Computed values

## chalcopyrite magnesium silicon diphosphide (I$\bar{4}$2d, no. 122), W$_{Si}$ defect, 1/10 substitution
PET-MAD-S 1.6 (machine-learned potential) results
energy of substitution: 2.32 eV

## K2NiF4-type Ca2SiO4 (I4/mmm), Ag substituting for Ca, 1 in 10
DFT (LDA) results
remark: doubtful: it includes the strain energy of another functional's geometry
energy of substitution: 7.85 eV

## Rb$_{2}$K$_{4}$SbBi (P$\bar{6}$m2, no. 187), Cs$_{Rb}$ defect (next to 3 Bi and 6 K), 1/6 substitution
DFT-HSE06 results
remark: doubtful: it includes the strain energy of another functional's geometry
energy of substitution: 0.13 eV

## SrScSb (P4/nmm), Hf substituting for Sc, 1 in 8
mBEEF results
remark: doubtful: it includes the strain energy of another functional's geometry
energy of substitution: 0.74 eV

## Sr$_{3}$Zn$_{3}$Ga (P$\bar{1}$, no. 2), Al$_{Zn}$ defect (next to 2 Zn), 1/12 substitution
r2SCAN+SOC results
remark: doubtful: it includes the strain energy of another functional's geometry
energy of substitution: 0.03 eV

## ZnGa$_{2}$O$_{4}$ (zinc gallium oxide) (I4$_{1}$/amd, no. 141), Ag$_{Ga}$ defect, 1/8 substitution
vdW-DF2 results
remark: doubtful: it includes the strain energy of another functional's geometry
energy of substitution: 5.20 eV

## TiS$_{3}$ (titanium trisulphide) (P2$_{1}$/m, no. 11), Pd$_{Ti}$ defect, 1/8 substitution
r2SCAN+rVV10 results
energy of substitution: 4.83 eV

## Zn$_{6}$SSe$_{5}$ (Pmm2, no. 25), Fe$_{Zn}$ defect (site 3 of 4), 1/24 substitution
DFT-HSE06 results
energy of substitution: 0.44 eV

## KCuZrSe$_{3}$ (Cmcm, no. 63), As$_{Se}$ defect (3-fold site), 1/18 substitution
DFT-HSE06 results
remark: doubtful: it includes the strain energy of another functional's geometry
energy of substitution: 2.26 eV

## ε-indium(II) selenide, vanadium-on-Se substitution (site 1 of 2), 1/16 substitution
DFT (LDA) results
remark: doubtful: it includes the strain energy of another functional's geometry
energy of substitution: 4.06 eV

## ordered AgCl$_{0.75}$Br$_{0.25}$ (I$\bar{4}$2m, no. 121), Te$_{Cl}$ defect (site 2 of 2), 1/12 substitution
DFT-HSE06 results
remark: doubtful: the k-mesh, or the interpolation on it, may be too coarse
energy of substitution: 2.04 eV

## Nb3Au (Pm-3n), Ir substituting for Nb, 1 in 24
SevenNet-l3i5 (machine-learned potential) results
energy of substitution: -0.59 eV